Simulation summary

When the vacancy-Be pair (VN–BeGa) in gallium mononitride (charge +1, spin 1/2, about C3v symmetry, nucleus: Ga with 4 N at 1.94 to 1.97 Å, 5.26 Å from the atom with the most spin, mean of 3 alike) is calculated with HSE06 hybrid DFT (remark: this charge is never the stable one), the ⁶⁹Ga quadrupolar coupling constant C$_Q$ is 4.78 MHz, the η is 0.28, the Voronoi spin population of the atom is 0.002 electrons, the integrated s spin density inside the atomic PAW sphere is 0.001 electrons and the p-orbital spin population in the atom's PAW sphere is 0.001 electrons.